Computed values

When AgHg$_{2}$BSe$_{2}$S$_{2}$ [Pmn2$_{1}$] is calculated with PBEsol (remark: without LO-TO splitting), the highest Γ-point phonon frequency is 657 1/cm. We ran PET-OMat-S (machine-learned potential) on MgCd$_{4}$Se$_{2}$Te$_{3}$ [R3m] (at 2 GPa) and found that its lowest Γ-point phonon frequency excluding acoustic modes (imaginary reported as negative) is 18.49 1/cm. We ran r2SCAN on Bi2Ti4O11 [C2/m] (-0.5% uniaxial strain along [010]) and found that its lowest Γ-point phonon frequency excluding acoustic modes (imaginary reported as negative) is -45.75 1/cm. When CaZn3SeTe3 [R3m] is calculated with r2SCAN, the lowest Γ-point phonon frequency excluding acoustic modes (imaginary reported as negative) is 21.19 1/cm, the mean electronic dielectric constant ε$_{∞}$ is 6.540 and the direction-averaged n(0) is 2.557.